Calculated properties

DFT-r2SCAN gives CaB2HfO6 (R-3c) (-3.6% biaxial strain in the (0001) plane, other dimensions held) a theoretical min. direct gap of 5.756 eV. DFT-r2SCAN gives BaWSe4 (I41/amd) (+1% biaxial strain in the (001) plane) a static dielectric constant ε0 of 9.9. HLE16 gives monoclinic CdHgZn2S4 (Cm, No. 8) an orientationally averaged effective hole mass (harmonic average) of 0.683 m₀. DD-RSH-CAM predicts that Na2MgSnSe4 (I-4) has a theoretical Eg of 3.46 eV. revTPSS gives orthorhombic Mo2PtAu (Cmmm, No. 65) a D(E) averaged from about 0.2 eV below to about 0.2 eV above EF of 0.886 states/eV per atom and an average vF of 3.764 10⁵ m/s. HISS+SOC gives rhombohedral Sn2Hg2ZnS5 (R3m, No. 160) a theoretical min. direct gap of 1.060 eV and an orientationally averaged effective hole mass (harmonic average) of 0.331 m₀. DFT-r2SCAN gives rhombohedral BaCuAs2 (R-3m, No. 166) a ρ0λ along c of 23.40 10⁻¹⁶ Ω m². HSE06+D3 gives rhombohedral ScI3 (scandium iodide) (R-3, No. 148) (+3% (0001) biaxial strain) a V/N of 42.2 Å^3/atom. DFT-r2SCAN predicts that orthorhombic CuInSSe (I212121, No. 24) (uniaxial strain ε = -1.5% along [001]) has a V/N of 22.8 Å^3/atom. DFT-PBEsol gives monoclinic Ba3SrSi2S8 (C2, No. 5) (remark: without LO-TO splitting) a highest Γ-point phonon frequency of 519 cm⁻¹. PET-MAD-S 1.6 (machine-learned potential) gives rhombohedral ordered HgSe0.75Te0.25 (R3m, No. 160) (-1.2% (11-20) biaxial strain) a V/N of 30.8 Å^3/atom. DFT-r2SCAN gives rhombohedral RbTaO3 (rubidium tantalate) (R-3, No. 148) (remark: doubtful: two programs disagree under PBEsol) a CBM effective mass of 1.64 m₀. DFT-r2SCAN gives tetragonal HfScAg8 (P4/m, No. 83) a D(E) averaged from about 0.2 eV below to about 0.2 eV above EF of 0.230 states/eV per atom. RS-DDH predicts that monoclinic SnP (tin monophosphide) (C2/m, No. 12) has a theoretical min. direct gap of 0.590 eV. DFT-HSE06 gives tetragonal RaBe2As2 (I4/mmm, No. 139) a V/N of 20.4 Å^3/atom. Stillinger-Weber (force field) predicts that Cd2Zn3Se3Te2 (R3m) has a lowest zone-center optical phonon frequency (negative if imaginary) of 34.36 cm⁻¹.